Relaxed structures from a DFT study of an extra Cl atom in amorphous W2N

They can include metastable forms, forms that only their symmetry keeps from distorting, and reference structures, such as a clean host or a free molecule. Many lattices were held, and may come from another functional. Learned potentials proposed many of the starting structures, and made any amorphous part.

A cell of the glass with one added Cl atom (1 Cl, 36 N and 72 W atoms), relaxed in r2SCAN:
109
Lattice="11.2979 0.0015 0.185 0.0006 11.2636 0.0506 0.1836 0.0491 11.0177" pbc="T T T"
W 2.934 0.746 0.092
N 3.511 10.05 0.191
W 10.616 4.315 0.62
N 7.084 7.848 0.558
W 0.015 1.202 0.712
N 1.968 8.062 0.666
W 6.843 9.899 0.705
N 7.087 3.153 0.806
N 7.426 0.567 1.015
W 3.425 5.419 0.952
N 1.266 5.174 1.065
W 8.5 6.458 1.078
W 0.26 7.039 1.065
N 8.864 9.642 1.059
W 1.489 9.947 1.236
W 1.71 3.134 1.371
W 5.682 1.501 1.548
W 5.926 4.61 1.609
W 5.607 7.495 1.819
N 10.906 10.715 2.015
W 4.397 9.983 2.061
N 9.307 2.021 2.34
W 8.918 11.213 2.27
W 8.37 3.943 2.354
N 0.839 1.694 2.644
W 2.882 7.778 2.58
W 10.134 8.804 2.556
W 2.958 0.949 2.732
W 3.861 3.338 2.948
N 8.597 7.553 3.018
W 1.707 5.356 3.173
W 10.132 5.922 3.251
N 6.679 1.59 3.434
W 10.682 3.245 3.384
W 0.549 11.06 3.555
W 4.504 5.793 3.658
W 7.217 6.194 3.687
W 7.466 9.262 3.713
W 5.407 0.172 3.98
W 0.688 7.967 4.106
N 8.554 11.005 4.226
W 8.6 1.805 4.309
W 6.126 3.29 4.351
W 1.493 2.666 4.477
W 5.07 8.325 4.539
W 2.804 9.813 4.466
N 2.177 0.66 4.674
W 8.505 4.429 5.208
W 9.4 7.413 5.2
N 6.284 9.969 5.216
W 0.257 5.214 5.287
N 0.795 9.749 5.284
W 9.965 9.984 5.29
W 3.297 4.33 5.448
W 2.823 6.97 5.434
W 3.786 1.606 5.581
N 7.623 6.577 5.971
W 5.682 5.887 6.138
W 10.543 2.824 6.153
W 0.854 0.406 6.295
N 6.737 3.962 6.291
Cl 7.568 1.071 6.437
W 7.148 8.528 6.53
W 4.619 10.428 6.458
W 1.972 9.205 7.003
N 8.684 9.875 6.967
N 9.341 4.301 7.125
N 4.941 1.187 7.305
W 5.093 3.364 7.323
W 1.775 3.378 7.397
W 9.794 0.241 7.512
W 0.704 6.551 7.528
N 2.676 7.329 7.483
W 9.099 6.252 7.593
W 4.68 7.891 7.618
W 7.961 2.963 7.84
N 5.912 9.611 7.82
N 9.849 2.138 7.948
W 10.14 8.642 7.895
N 1.15 1.292 8.029
W 3.387 5.439 7.996
W 3.124 0.762 8.193
W 10.468 3.905 8.83
N 7.484 5.773 8.754
N 2.408 10.022 8.802
W 7.691 10.018 8.859
N 6.442 3.557 9.035
W 5.801 1.51 9.191
N 9.836 10.422 9.229
W 4.521 10.07 9.282
W 0.594 10.84 9.287
N 7.832 1.456 9.351
W 5.581 5.524 9.384
N 5.624 7.518 9.473
W 7.757 7.666 9.616
W 1.174 2.349 9.723
W 1.376 8.315 9.702
W 3.644 3.258 9.852
W 1.546 5.164 9.936
N 3.163 6.41 10.013
W 10.405 6.535 9.97
N 6.231 10.815 10.08
W 8.052 4.636 10.38
N 10.521 2.57 10.609
W 10.146 9.021 10.644
W 4.057 8.017 10.798
N 4.849 1.883 10.882
N 4.922 4.459 10.921
W 8.641 2.041 10.964

A cell of the glass after its guest was taken out (36 N and 72 W atoms), relaxed in r2SCAN:
108
Lattice="11.2979 0.0015 0.185 0.0006 11.2636 0.0506 0.1836 0.0491 11.0177" pbc="T T T"
W 2.97 0.747 0.132
N 3.524 10.047 0.214
N 7.098 7.849 0.534
W 0.028 1.194 0.659
W 10.58 4.301 0.658
N 1.969 8.042 0.701
W 6.88 9.897 0.735
N 7.134 3.118 0.795
W 3.436 5.412 0.942
W 8.504 6.451 1.044
N 7.504 0.552 1.051
N 1.275 5.176 1.062
W 0.241 7.019 1.075
N 8.908 9.691 1.084
W 1.518 9.927 1.266
W 5.713 1.426 1.427
W 1.661 3.135 1.397
W 5.941 4.627 1.543
W 5.606 7.473 1.789
N 10.979 10.707 2.005
W 4.435 9.987 2.096
W 9.025 11.246 2.349
W 8.356 3.921 2.372
W 2.877 7.773 2.6
W 10.128 8.814 2.598
W 2.983 0.945 2.747
N 0.787 1.702 2.659
N 9.187 2.03 2.734
W 3.871 3.335 2.904
N 8.577 7.562 2.964
W 1.7 5.365 3.173
W 10.11 5.938 3.249
N 6.521 1.723 3.29
W 10.643 3.285 3.462
W 0.517 11.078 3.587
W 4.515 5.768 3.652
W 7.215 6.189 3.675
W 7.368 9.238 3.678
W 5.524 0.17 4.017
W 0.672 8.022 4.148
N 8.196 11.03 4.241
W 6.149 3.331 4.424
W 8.399 1.721 4.522
W 1.514 2.662 4.466
W 2.836 9.841 4.509
W 5.044 8.264 4.558
N 2.174 0.656 4.67
W 8.521 4.493 5.247
W 9.364 7.508 5.167
N 6.228 9.87 5.25
W 9.793 10.179 5.179
W 0.265 5.21 5.292
N 0.825 9.76 5.302
W 3.32 4.318 5.445
W 2.826 6.961 5.436
W 3.829 1.591 5.554
N 7.644 6.518 5.943
W 10.5 2.795 6.123
W 5.682 5.833 6.163
W 0.859 0.416 6.304
N 6.786 3.91 6.327
W 7.132 8.49 6.54
W 4.636 10.421 6.477
N 8.541 9.966 6.931
W 1.922 9.191 7.057
N 9.339 4.282 7.165
N 5.001 1.136 7.265
W 5.154 3.303 7.324
W 9.664 0.365 7.381
W 1.788 3.385 7.377
W 0.704 6.555 7.522
N 2.694 7.323 7.465
W 9.133 6.271 7.579
W 8.063 2.752 7.747
W 4.693 7.86 7.652
W 10.05 8.716 7.801
N 5.912 9.582 7.867
N 1.177 1.278 8.042
N 9.995 2.169 7.994
W 3.373 5.44 7.988
W 3.165 0.803 8.215
N 7.553 5.772 8.746
W 10.501 3.937 8.832
N 2.411 10.024 8.831
W 7.684 10.14 8.861
N 6.553 3.476 8.986
N 9.892 10.47 9.092
N 7.907 1.249 9.248
W 5.858 1.479 9.168
W 5.651 5.482 9.279
W 4.518 10.093 9.288
W 0.613 10.826 9.338
N 5.627 7.459 9.514
W 7.775 7.698 9.582
W 1.191 2.367 9.709
W 1.375 8.29 9.741
W 3.662 3.269 9.816
W 1.537 5.178 9.936
N 3.12 6.44 10.005
W 10.402 6.587 9.975
N 6.202 10.811 10.147
W 8.085 4.583 10.348
N 10.516 2.569 10.587
W 10.113 9.136 10.595
W 4.045 8.031 10.798
N 4.858 1.944 10.851
W 8.637 1.97 10.891
N 4.948 4.508 10.853

A cell of the glass with one added Cl atom (1 Cl, 36 N and 72 W atoms), relaxed in r2SCAN:
109
Lattice="11.2979 0.0015 0.185 0.0006 11.2636 0.0506 0.1836 0.0491 11.0177" pbc="T T T"
W 2.986 0.767 0.07
N 3.504 10.058 0.135
N 7.198 7.857 0.544
W 6.739 9.815 0.56
N 7.201 0.567 0.668
N 7.178 3.125 0.702
W 10.552 4.374 0.725
N 1.958 8.078 0.654
W 3.453 5.419 0.899
N 1.281 5.201 1.048
W 11.011 1.183 1.092
W 8.442 6.366 1.097
W 0.238 7.079 1.123
W 1.546 9.948 1.29
W 1.695 3.147 1.354
W 5.965 4.605 1.475
W 5.817 1.759 1.657
W 5.606 7.379 1.721
N 8.488 9.817 1.686
W 4.433 9.913 1.975
N 10.992 10.656 2.057
W 8.203 0.49 2.361
W 8.244 3.602 2.502
W 2.923 7.745 2.521
N 0.906 1.728 2.647
W 10.167 8.877 2.59
W 3.029 0.971 2.686
N 9.56 1.843 2.734
W 3.841 3.46 2.887
N 8.654 7.46 3.044
W 1.736 5.385 3.131
W 10.104 5.852 3.209
W 10.753 3.335 3.42
N 4.978 1.816 3.561
W 4.54 5.797 3.622
W 7.564 9.207 3.562
W 0.646 11.082 3.586
W 7.237 6.154 3.684
W 5.554 11.163 3.845
W 0.741 8.004 4.115
N 8.782 10.829 4.157
W 6.177 3.46 4.273
W 2.872 9.811 4.351
W 1.543 2.712 4.522
W 5.147 8.261 4.471
N 2.247 0.699 4.674
W 9.154 1.491 4.75
N 6.399 9.799 5.146
W 9.466 7.394 5.162
W 8.683 4.473 5.253
W 0.308 5.38 5.313
N 0.918 9.798 5.31
W 2.849 6.986 5.418
W 10.092 10.009 5.385
W 3.317 4.375 5.451
W 3.793 1.632 5.637
Cl 7.172 1.157 5.947
N 7.697 6.511 5.946
W 5.731 5.812 6.111
N 6.821 3.904 6.194
W 10.684 2.976 6.288
W 4.668 10.444 6.337
W 0.857 0.493 6.355
W 7.235 8.477 6.529
N 8.671 9.94 6.949
W 2.098 9.313 6.977
N 9.328 4.273 7.241
N 4.935 1.246 7.295
W 5.098 3.451 7.323
N 2.744 7.389 7.442
W 9.77 0.368 7.511
W 1.842 3.306 7.464
W 8.083 2.692 7.615
W 9.15 6.271 7.607
W 0.751 6.67 7.556
W 4.75 7.872 7.577
N 5.906 9.642 7.734
W 3.348 5.477 7.986
W 10.101 8.689 7.951
N 1.149 1.309 8.135
N 10.025 2.197 8.085
W 3.097 0.739 8.16
N 7.53 5.744 8.693
N 2.314 10.055 8.845
W 7.691 10.073 8.795
N 6.539 3.423 8.895
W 10.498 3.948 8.956
N 7.819 1.175 9.058
W 5.773 1.462 9.163
W 4.457 10.022 9.182
W 5.646 5.487 9.275
N 9.784 10.413 9.272
N 5.624 7.484 9.441
W 0.473 10.846 9.413
W 7.752 7.659 9.562
W 3.645 3.253 9.826
W 1.245 8.385 9.761
W 1.119 2.302 9.877
W 1.539 5.152 9.935
N 3.156 6.397 9.987
W 10.371 6.64 10.029
N 6.116 10.789 9.977
W 8.066 4.597 10.29
W 8.572 1.953 10.703
N 10.458 2.624 10.684
W 4.034 8.016 10.746
N 4.958 4.425 10.823
W 9.843 9.073 10.829
N 4.927 1.779 10.879

A cell of the glass after its guest was taken out (36 N and 72 W atoms), relaxed in r2SCAN:
108
Lattice="11.2979 0.0015 0.185 0.0006 11.2636 0.0506 0.1836 0.0491 11.0177" pbc="T T T"
W 3.017 0.771 0.075
N 3.517 10.05 0.139
N 7.183 7.876 0.561
W 6.763 9.84 0.578
N 7.233 0.585 0.655
N 7.168 3.155 0.684
W 10.559 4.324 0.727
N 1.975 8.053 0.661
W 3.444 5.417 0.911
W 11.013 1.174 1.02
N 1.276 5.18 1.056
W 8.463 6.408 1.103
W 0.25 7.038 1.113
W 1.579 9.927 1.278
W 1.653 3.128 1.385
W 5.936 4.614 1.487
W 5.831 1.773 1.638
W 5.601 7.388 1.734
N 8.519 9.853 1.71
W 4.436 9.91 1.997
N 11.028 10.648 2.018
W 8.19 0.535 2.366
W 8.238 3.673 2.457
W 2.921 7.744 2.542
N 0.815 1.7 2.638
W 10.181 8.871 2.59
W 3.04 0.934 2.689
N 9.392 1.923 2.903
W 3.828 3.44 2.87
N 8.66 7.483 3.04
W 1.725 5.375 3.136
W 10.107 5.859 3.215
N 4.971 1.824 3.519
W 10.699 3.298 3.472
W 4.547 5.771 3.641
W 7.621 9.268 3.607
W 0.603 11.075 3.566
W 7.241 6.158 3.661
W 5.596 11.195 3.866
W 0.735 7.985 4.118
N 8.61 10.989 4.316
W 6.174 3.363 4.353
W 2.867 9.823 4.424
W 1.535 2.662 4.509
W 5.158 8.283 4.457
N 2.251 0.678 4.671
W 8.713 1.612 4.859
W 9.459 7.422 5.156
N 6.407 9.828 5.18
W 8.64 4.492 5.252
W 0.296 5.326 5.304
N 0.886 9.773 5.291
W 3.294 4.366 5.448
W 2.88 6.984 5.417
W 10.047 10.03 5.364
W 3.872 1.629 5.601
N 7.705 6.508 5.944
W 5.738 5.809 6.113
W 10.641 2.896 6.225
N 6.819 3.912 6.239
W 4.713 10.462 6.337
W 0.865 0.462 6.353
W 7.218 8.47 6.514
W 1.995 9.235 7.018
N 8.635 9.937 6.956
N 5.034 1.18 7.248
N 9.392 4.304 7.205
W 5.14 3.378 7.29
W 1.83 3.288 7.425
N 2.75 7.345 7.437
W 9.686 0.398 7.459
W 0.766 6.609 7.535
W 8.096 2.767 7.624
W 9.186 6.286 7.605
W 4.745 7.862 7.579
N 5.916 9.611 7.757
W 10.127 8.722 7.924
N 10.025 2.198 8.038
W 3.384 5.436 7.985
N 1.163 1.28 8.123
W 3.139 0.759 8.163
N 7.57 5.75 8.703
N 2.344 10.052 8.822
W 7.697 10.056 8.806
N 6.547 3.435 8.888
W 10.53 3.943 8.911
N 7.85 1.215 9.022
W 5.805 1.464 9.15
W 4.476 10.035 9.182
N 9.807 10.43 9.226
W 5.671 5.471 9.266
W 0.505 10.81 9.418
N 5.641 7.46 9.453
W 7.776 7.668 9.574
W 3.657 3.254 9.802
W 1.274 8.369 9.774
W 1.151 2.281 9.858
W 1.553 5.125 9.938
N 3.147 6.392 9.984
W 10.407 6.655 10.032
N 6.138 10.791 9.987
W 8.103 4.623 10.318
N 10.488 2.613 10.607
W 8.602 1.985 10.706
W 4.042 8.009 10.733
N 4.954 4.445 10.816
W 9.871 9.114 10.818
N 4.947 1.784 10.86

A cell of the glass after its guest was taken out (36 N and 72 W atoms), relaxed in r2SCAN:
108
Lattice="11.2979 0.0015 0.185 0.0006 11.2636 0.0506 0.1836 0.0491 11.0177" pbc="T T T"
W 3.078 0.795 0.143
N 3.471 10.058 0.169
N 7.215 0.578 0.579
N 7.149 7.867 0.563
W 6.731 9.841 0.56
N 7.217 3.148 0.706
W 10.638 4.373 0.682
N 1.98 8.052 0.657
W 3.466 5.364 0.927
W 10.968 1.213 1.104
N 1.299 5.177 1.058
W 8.529 6.481 1.086
W 0.25 7.072 1.124
W 1.588 9.909 1.32
W 1.698 3.087 1.398
W 5.91 4.519 1.55
W 5.747 1.646 1.583
N 8.473 9.874 1.705
W 5.595 7.37 1.756
W 4.466 9.934 1.992
N 11.025 10.64 2.003
W 8.152 0.571 2.324
W 8.363 3.946 2.323
W 2.925 7.735 2.539
W 10.142 8.867 2.565
N 0.792 1.697 2.671
N 9.398 1.987 2.688
W 3.009 0.875 2.751
W 3.894 3.304 2.962
W 1.748 5.347 3.14
N 8.62 7.53 3.056
W 10.147 5.925 3.251
W 10.661 3.299 3.448
W 7.229 6.15 3.623
W 7.491 9.306 3.564
W 0.532 11.073 3.582
N 6.935 1.539 3.696
W 4.542 5.742 3.659
W 5.43 0.214 3.907
W 0.729 7.998 4.082
N 8.665 10.94 4.226
W 6.227 3.23 4.418
W 2.815 9.797 4.444
W 1.501 2.672 4.494
W 5.107 8.336 4.473
N 2.143 0.667 4.699
W 8.75 1.538 4.899
W 8.622 4.492 5.212
W 9.418 7.454 5.166
N 6.334 9.954 5.15
W 0.322 5.322 5.301
N 0.832 9.753 5.315
W 2.85 6.957 5.407
W 10.025 10.022 5.36
W 3.318 4.321 5.456
W 3.772 1.6 5.588
N 7.665 6.566 5.914
W 5.732 5.86 6.122
W 10.609 2.91 6.234
N 6.792 4.006 6.257
W 0.837 0.462 6.378
W 4.654 10.432 6.367
W 7.159 8.522 6.453
N 8.595 9.94 6.949
W 1.93 9.21 7.048
N 9.35 4.311 7.183
N 4.954 1.156 7.251
W 5.165 3.334 7.278
W 9.629 0.42 7.423
W 1.781 3.313 7.446
N 2.722 7.31 7.428
W 8.057 2.755 7.545
W 9.151 6.291 7.602
W 0.745 6.598 7.564
W 4.701 7.861 7.568
N 5.877 9.597 7.764
W 10.111 8.73 7.931
N 9.999 2.208 8.048
W 3.392 5.405 7.98
N 1.146 1.299 8.136
W 3.111 0.772 8.22
N 7.534 5.774 8.709
W 7.665 10.029 8.802
N 2.297 10.061 8.829
N 6.563 3.456 8.896
W 10.497 3.948 8.911
N 7.843 1.207 8.971
W 5.813 1.465 9.099
W 4.431 10.016 9.208
N 9.748 10.439 9.213
W 5.645 5.454 9.289
W 0.442 10.813 9.358
N 5.628 7.45 9.451
W 7.744 7.672 9.588
W 3.64 3.245 9.796
W 1.263 8.393 9.777
W 1.109 2.258 9.897
W 1.562 5.122 9.935
N 3.173 6.358 10
W 10.409 6.661 10.025
N 6.106 10.777 9.956
W 8.106 4.613 10.305
N 10.458 2.632 10.649
W 8.577 1.973 10.657
W 4.04 7.974 10.748
N 4.963 1.813 10.817
N 4.974 4.405 10.838
W 9.874 9.125 10.812

A cell of the glass after its guest was taken out (36 N and 72 W atoms), relaxed in r2SCAN:
108
Lattice="11.2979 0.0015 0.185 0.0006 11.2636 0.0506 0.1836 0.0491 11.0177" pbc="T T T"
W 2.909 0.699 0.075
N 3.588 10.02 0.147
N 7.333 0.596 0.561
N 7.198 7.842 0.576
W 6.818 9.832 0.577
N 7.214 3.152 0.678
W 10.645 4.321 0.719
N 2.001 8.075 0.693
W 3.433 5.408 0.947
W 11.051 1.196 1.056
N 1.292 5.158 1.091
W 0.283 7.033 1.147
W 8.554 6.421 1.153
W 1.612 9.962 1.306
W 1.655 3.107 1.452
W 5.95 4.635 1.494
W 5.873 1.768 1.579
W 5.631 7.398 1.748
N 8.562 9.795 1.716
W 4.5 9.909 1.993
N 11.099 10.665 2.108
W 8.203 0.464 2.315
W 8.317 3.85 2.382
N 9.408 1.964 2.585
W 2.919 7.745 2.574
W 10.237 8.874 2.623
W 3.22 0.937 2.664
N 0.747 1.754 2.722
W 3.855 3.443 2.884
N 8.705 7.487 3.09
W 1.704 5.325 3.216
W 10.173 5.904 3.304
N 5.067 1.854 3.468
W 10.645 3.293 3.506
W 7.697 9.279 3.636
W 4.542 5.792 3.661
W 7.239 6.195 3.666
W 0.627 11.145 3.673
W 5.703 11.236 3.842
W 0.773 7.997 4.19
N 8.789 11.037 4.306
W 6.163 3.418 4.373
W 2.899 9.803 4.417
N 2.43 0.621 4.5
W 8.449 1.826 4.518
W 5.191 8.324 4.47
W 1.453 2.492 4.593
W 9.46 7.458 5.212
N 6.467 9.875 5.185
W 8.594 4.581 5.252
W 0.279 5.19 5.381
W 2.908 6.972 5.424
N 0.919 9.838 5.371
W 10.069 9.982 5.4
W 3.244 4.317 5.455
W 3.874 1.631 5.618
N 7.7 6.521 6.021
W 5.714 5.831 6.116
W 10.43 2.682 6.211
N 6.805 3.963 6.269
W 4.739 10.48 6.331
W 0.622 0.432 6.5
N 8.539 1.487 6.465
W 7.236 8.489 6.523
N 8.742 9.946 7.026
W 1.998 9.241 7.064
N 5.094 1.228 7.244
N 9.453 4.265 7.179
W 5.102 3.41 7.298
W 1.645 3.343 7.431
N 2.766 7.349 7.434
W 0.775 6.632 7.52
W 9.2 6.262 7.595
W 4.745 7.877 7.57
W 9.638 0.362 7.704
W 8.038 2.947 7.749
N 5.919 9.608 7.753
W 3.385 5.43 7.988
W 10.201 8.744 8.05
W 3.188 0.782 8.119
N 1.229 1.321 8.145
N 7.558 5.723 8.716
W 7.66 9.983 8.807
N 6.465 3.438 8.943
W 10.559 4.008 8.881
N 2.35 10.069 8.858
N 7.91 1.278 8.967
W 5.79 1.425 9.191
W 4.464 10.04 9.173
W 5.642 5.491 9.309
N 5.659 7.47 9.435
N 9.806 10.419 9.402
W 0.558 10.876 9.501
W 7.807 7.63 9.618
W 3.647 3.231 9.836
W 1.272 8.381 9.826
W 1.185 2.317 9.871
W 1.558 5.167 9.948
N 3.164 6.405 10.001
W 10.436 6.576 10.01
N 6.149 10.783 9.975
W 8.122 4.642 10.339
W 8.674 2.035 10.611
N 10.546 2.64 10.616
N 4.929 4.448 10.85
W 4.085 8.005 10.759
N 4.903 1.762 10.865
W 9.932 9.057 10.876

A cell of the glass with one added Cl atom (1 Cl, 36 N and 72 W atoms), relaxed in r2SCAN:
109
Lattice="11.2979 0.0015 0.185 0.0006 11.2636 0.0506 0.1836 0.0491 11.0177" pbc="T T T"
W 3.035 0.823 0.179
W 8.927 2.088 0.247
N 3.521 10.092 0.224
N 7.485 0.635 0.294
N 7.128 7.875 0.58
W 6.833 9.864 0.608
N 1.995 8.085 0.707
N 7.251 3.296 0.804
W 10.673 4.469 0.75
W 3.481 5.463 0.991
N 1.369 5.242 1.118
W 8.508 6.532 1.184
W 0.29 7.081 1.173
W 10.98 1.222 1.414
W 1.723 9.922 1.419
W 5.821 1.394 1.48
W 1.685 3.192 1.452
W 5.983 4.683 1.557
N 8.616 9.778 1.669
W 5.605 7.49 1.828
N 11.155 10.611 2.038
W 4.484 10.017 2.065
W 8.172 0.386 2.238
N 9.347 2.102 2.398
W 8.431 4.069 2.411
W 2.938 7.803 2.658
W 10.216 8.886 2.651
W 3.05 0.979 2.797
N 0.922 1.752 2.793
W 3.892 3.387 2.886
N 8.702 7.552 3.149
N 6.774 1.685 3.222
W 1.706 5.391 3.262
W 10.222 5.993 3.346
W 10.704 3.36 3.505
W 7.583 9.311 3.626
W 4.548 5.818 3.675
W 7.236 6.276 3.744
W 0.608 11.1 3.671
W 5.642 0.225 4.044
W 6.192 3.411 4.232
W 0.771 8.026 4.249
N 8.783 11.004 4.197
W 8.499 1.913 4.366
W 5.15 8.347 4.543
W 2.906 9.896 4.53
W 1.539 2.714 4.56
N 2.185 0.673 4.78
W 8.539 4.587 5.209
W 9.431 7.523 5.243
N 6.422 9.896 5.225
W 3.272 4.404 5.422
N 0.869 9.817 5.426
W 10.029 10.106 5.384
W 3.834 1.633 5.503
W 2.888 7.028 5.48
W 0.229 5.235 5.565
W 10.563 2.672 6.138
W 5.701 5.836 6.145
N 7.679 6.524 6.054
N 6.832 3.771 6.241
N 8.798 1.681 6.301
W 0.811 0.582 6.41
W 6.759 1.725 6.448
W 4.733 10.456 6.421
W 7.191 8.494 6.571
N 9.83 4.417 6.851
N 8.674 9.895 6.989
W 1.976 9.3 7.109
N 4.896 1.196 7.224
W 4.955 3.485 7.218
W 1.744 3.339 7.532
N 2.771 7.428 7.49
W 9.469 0.329 7.621
W 9.192 6.22 7.564
W 0.778 6.793 7.599
W 4.769 7.805 7.682
N 5.855 9.529 7.869
W 3.342 5.519 8.027
W 10.109 8.732 8.035
N 7.343 0.705 8.104
W 3.126 0.861 8.243
N 1.193 1.408 8.176
W 10.832 4.25 8.678
N 7.654 5.559 8.742
Cl 8.951 2.681 8.935
W 7.624 9.986 8.868
N 2.251 10.178 8.907
N 5.853 3.279 8.999
W 5.702 1.254 9.191
W 5.756 5.413 9.184
W 4.339 10.039 9.209
W 0.297 11 9.161
N 9.657 10.349 9.392
N 5.65 7.358 9.609
W 7.74 7.55 9.633
W 3.841 3.314 9.797
W 1.199 8.561 9.847
W 1.127 2.305 10.032
W 1.636 5.127 9.985
W 10.464 6.659 10.023
N 3.175 6.431 10.057
N 6.056 10.694 10.059
N 10.713 1.121 10.493
W 8.351 4.74 10.531
W 4.058 8.031 10.809
N 4.919 1.875 10.894
N 5.018 4.604 10.901
W 9.938 8.991 10.878

A cell of the glass after its guest was taken out (36 N and 72 W atoms), relaxed in r2SCAN:
108
Lattice="11.2979 0.0015 0.185 0.0006 11.2636 0.0506 0.1836 0.0491 11.0177" pbc="T T T"
N 3.549 10.093 0.237
N 7.572 0.677 0.303
W 3 0.82 0.267
N 7.158 7.864 0.575
W 6.851 9.871 0.598
N 1.996 8.104 0.713
N 7.212 3.231 0.779
W 10.659 4.447 0.79
W 3.446 5.461 1.005
W 11.174 1.193 1.139
N 1.361 5.196 1.13
W 8.528 6.473 1.183
W 0.301 7.062 1.185
W 1.697 9.953 1.438
W 5.874 1.486 1.463
W 1.685 3.122 1.485
W 6 4.69 1.536
N 8.595 9.771 1.694
W 5.625 7.469 1.796
W 4.529 9.95 2.056
N 11.106 10.626 2.082
N 9.368 1.983 2.232
W 8.094 0.351 2.263
W 8.409 4.003 2.364
W 2.924 7.79 2.658
W 10.206 8.868 2.657
N 0.682 1.805 2.77
W 3.243 0.877 2.854
W 3.886 3.368 2.895
N 8.69 7.517 3.124
N 6.794 1.753 3.247
W 1.68 5.361 3.27
W 10.199 5.972 3.354
W 10.618 3.295 3.514
W 7.603 9.298 3.648
W 0.576 11.165 3.64
W 4.524 5.803 3.663
W 7.219 6.256 3.735
W 5.705 0.238 4.021
N 8.816 11.01 4.229
W 6.17 3.411 4.285
W 0.757 8.01 4.258
W 8.525 1.838 4.38
W 1.508 2.684 4.51
W 5.148 8.33 4.546
W 2.892 9.882 4.527
N 2.229 0.703 4.726
W 8.526 4.592 5.217
W 9.414 7.502 5.249
N 6.415 9.868 5.22
W 3.255 4.388 5.434
N 0.883 9.835 5.396
W 10.074 10.076 5.428
W 3.853 1.668 5.532
W 2.859 7.007 5.489
W 0.17 5.206 5.569
N 7.66 6.521 6.071
W 10.538 2.671 6.196
W 5.678 5.856 6.158
N 8.826 1.631 6.333
N 6.827 3.779 6.278
W 0.855 0.579 6.399
W 4.755 10.491 6.389
W 6.834 1.774 6.498
W 7.228 8.512 6.609
N 9.733 4.352 6.921
N 8.691 9.996 6.988
W 1.971 9.3 7.12
N 4.976 1.228 7.232
W 4.945 3.516 7.272
W 1.704 3.392 7.498
N 2.759 7.438 7.503
W 9.132 6.182 7.607
W 0.764 6.771 7.604
W 9.56 0.368 7.733
W 4.749 7.865 7.656
N 5.869 9.599 7.847
W 3.321 5.532 8.041
W 10.072 8.718 8.04
N 1.285 1.395 8.149
W 3.199 0.869 8.236
N 7.504 0.923 8.274
N 7.547 5.574 8.745
W 10.601 4.126 8.812
W 7.631 10.037 8.835
N 2.281 10.143 8.932
N 5.867 3.323 9.042
W 5.772 1.296 9.221
W 4.371 10.056 9.224
W 0.357 11.017 9.184
W 5.646 5.469 9.309
N 9.697 10.305 9.424
N 5.673 7.462 9.532
W 7.777 7.581 9.627
W 3.821 3.287 9.826
W 1.062 2.428 9.908
W 1.174 8.527 9.855
N 10.567 1.345 10.023
W 1.599 5.136 9.995
W 10.464 6.578 10.013
N 3.231 6.393 10.074
N 6.09 10.732 10.068
W 8.285 4.653 10.387
W 4.076 8.025 10.823
N 4.904 1.835 10.887
W 9.99 8.946 10.892
N 4.962 4.519 10.96
W 9.195 2.233 11.114

A cell of the glass after its guest was taken out (36 N and 72 W atoms), relaxed in r2SCAN:
108
Lattice="11.2979 0.0015 0.185 0.0006 11.2636 0.0506 0.1836 0.0491 11.0177" pbc="T T T"
W 3.114 0.776 0.207
N 3.518 10.053 0.236
W 10.673 4.277 0.638
N 7.188 7.847 0.576
N 7.276 0.646 0.678
N 7.273 3.2 0.705
N 1.995 8.061 0.716
W 6.798 9.833 0.653
W 10.946 1.168 0.984
W 3.43 5.423 1.014
N 1.3 5.169 1.119
W 8.562 6.448 1.154
W 0.282 7.04 1.167
W 1.633 9.915 1.378
W 1.652 3.123 1.465
W 6.053 4.687 1.493
W 5.601 1.581 1.635
N 8.633 9.748 1.612
W 5.632 7.432 1.785
W 8.545 0.426 2.075
W 4.479 9.96 2.091
N 11.071 10.649 2.062
N 9.513 2.123 2.449
W 8.411 3.943 2.406
W 2.927 7.767 2.629
N 0.841 1.692 2.663
W 10.195 8.839 2.655
W 3.011 0.93 2.801
W 3.858 3.349 2.925
N 8.662 7.529 3.11
N 6.907 1.554 3.203
W 1.671 5.356 3.284
W 10.19 5.921 3.323
W 10.719 3.322 3.562
W 4.543 5.784 3.647
W 7.51 9.306 3.572
W 0.544 11.072 3.644
W 7.23 6.252 3.722
W 5.576 0.23 4.005
W 6.203 3.383 4.174
W 0.745 7.99 4.216
N 8.736 10.967 4.155
W 8.57 1.764 4.392
W 5.139 8.339 4.53
W 2.835 9.867 4.5
W 1.52 2.647 4.572
N 2.149 0.65 4.765
W 8.509 4.557 5.232
W 9.412 7.473 5.221
N 6.419 9.917 5.192
W 3.223 4.396 5.41
N 0.824 9.787 5.41
W 10.017 10.038 5.405
W 2.86 7.017 5.474
W 3.827 1.582 5.564
W 0.16 5.189 5.582
W 5.675 5.865 6.119
N 7.668 6.544 6.056
W 10.494 2.634 6.221
N 6.724 3.943 6.227
W 6.736 1.963 6.316
N 8.692 1.577 6.418
W 4.699 10.403 6.414
W 0.77 0.511 6.467
W 7.211 8.543 6.566
N 9.743 4.335 6.956
N 8.673 10.009 7
W 1.997 9.287 7.101
N 5.198 1.02 7.184
W 4.861 3.541 7.318
W 1.737 3.329 7.487
N 2.763 7.434 7.497
W 9.125 6.158 7.616
W 0.767 6.736 7.581
W 9.618 0.371 7.736
W 4.772 7.878 7.657
N 5.914 9.631 7.846
W 3.338 5.546 8.045
W 10.066 8.694 7.996
W 3.26 0.858 8.185
N 1.296 1.319 8.192
W 10.648 3.993 8.821
N 7.512 5.664 8.753
N 2.337 10.132 8.903
W 7.666 10.082 8.872
N 7.959 1.162 8.985
N 5.92 3.408 9.007
W 5.909 1.354 9.156
W 4.44 10.07 9.252
W 0.429 10.936 9.347
W 5.613 5.528 9.379
N 9.784 10.332 9.389
N 5.679 7.541 9.526
W 7.792 7.638 9.616
W 3.872 3.285 9.802
W 1.221 8.509 9.856
W 1.308 2.289 9.951
W 1.613 5.138 9.972
W 10.469 6.545 9.989
N 3.253 6.387 10.08
N 6.152 10.775 10.091
W 8.199 4.708 10.377
N 10.561 2.605 10.458
W 8.65 2.052 10.574
N 4.981 1.815 10.846
W 4.092 8.034 10.831
W 9.978 8.971 10.87
N 4.954 4.477 10.988
